According to r2SCAN+rVV10, HfI4 adsorbed on O-terminated TiN(111) with 1 ML O on the sites of the next N layer and H on 1/3 of the O atoms (0.93 nm² periodic slab model) has a shortest adsorbate–surface Hf–O distance (Hf of the adsorbate, O of the surface) of 2.02 angstrom, a maximum Hf-I bond strain in the molecule on adsorption of 6 % and a Q_Bader(adsorbate) of 0.09 e.
At the r²SCAN level, orthorhombic (oIII, Pca2_1) HfO₂ with 1.56% of its oxygen sites left vacant without charge compensation ((111) film at +2% biaxial strain, Hf32O63 cell, uniform polarization reversal with the polar and spacer layers swapping roles) (remark: not checked against measurements; another path to the same state is lower) shows an activation barrier for ferroelectric switching of 51.6 meV per formula unit.
According to HISS, interstitial H in amorphous Ga2O3 (180-atom sample no. 3) (remark: a learned potential made the glass; not checked against measurements) has a depth of the (+1/-1) level below the conduction band edge with each charge state at its most stable site and only the hydride counted at -1 of 0.06 eV and a trap depth below EC of the (+1/-1) level, with the energetically preferred site taken for each charge of 0.13 eV.
At the GGA-PBEsol level, randomly distributed P_Ru substitutional defects in Ru (P6₃/mmc) (c = 3.1/100 per lattice site) shows a shortest P–P distance of 2.98 angstrom, a minimum interatomic distance r_min for P-Ru pairs of 2.44 angstrom and a shortest Ru–Ru distance of 2.58 angstrom.
According to PBEsol on HSE06 geometries, a germanium-for-silicon substitution in Si₂N₂O (Cmc2₁) (charge -1, spin 1/2, about C1 symmetry, nucleus: N with 2 Si at 1.66 to 1.67 Å and 1 Ge at 1.95 Å, 1.95 Å from the atom with the most spin) (remark: this charge is never the stable one) has an isotropic hyperfine parameter A_iso of ¹⁴N of 69.9 MHz, a dipolar hyperfine coupling T of ¹⁴N (A∥ = A_iso + 2T) of 7.60 MHz, a quadrupolar coupling constant CQ for nitrogen-14 of -1.84 MHz and a net unpaired spin inside the atomic Voronoi polyhedron of 0.173 electrons.
According to GGA-PBEsol, a phosphorus-for-nickel substitution in MnP-type NiSi (remark: not checked against measurements) has a defect relaxation volume of 7.7 Å³, a strain derivative of the formation energy under tensile biaxial strain in the (001) plane of -5 meV/% and a strain coefficient of the formation energy for uniaxial stress along [100], tension positive of 70 meV/%.
According to HSE06 on r2SCAN+rVV10 geometries, a 180° domain wall on the (100) plane of Pca2_1 HfO₂ (wall preserving the tetragonal pattern but offsetting the polar layers by half a cell, Δa/a = 0% and Δb/b = +1.5% at right angles to the polar axis) (remark: not checked against measurements) has a domain wall formation energy per unit area of 318.7 mJ/m².
According to r2SCAN-D4//ωB97X-D3(BJ), the gas-phase dissociation InMe(Me-amd) → InMe + Me-amd (Me-amd: N,N'-dimethylacetamidinato) (remark: not checked against measurements) has a bond dissociation energy at 0 K of 1.97 eV.
According to GGA-PBEsol, the band of the C-H stretch of CH2 bonded to C and N (the lower in wavenumber of 2 such; 2 modes per cell) at the reacting site after the step Si-H* + Hf(NEtMe)4 → Si-Hf(NEtMe)3* + HNEtMe on Si(100)-(2×1), with one H on each dimer atom (1.2 nm² cell) (remark: the product may have lower forms) has an average bond length for the stretching mode of 1.113 angstrom.
At the HSE level, Al on Sn's site next to a vacancy of O in rutile SnO2 (P42/mnm) (charge +2, spin 1/2, about Cs symmetry) shows a net spin magnetization summed over all Al sites of -0.01 electrons, a net spin magnetization summed over all O sites of 1.02 electrons and a net spin magnetization summed over all Sn sites of -0.01 electrons.
According to r²SCAN, the vacancy-mediated jump of one Sn solute atom into an adjacent vacant Ir site in Ir (Fm-3m) (2.72 Å hop along (0, 0.5, 0.5) in fractional coordinates) (remark: not checked against measurements) has a migration energy Em of 0.75 eV.
According to ωB97M-V//ωB97X-D3(BJ), the gas-phase dissociative ionization e⁻ + GeF4(OMe2) → GeF4 + Me2O⁺ + 2 e⁻ (remark: not checked against measurements) has an Eth (thermochemical, 0 K) of 10.21 eV.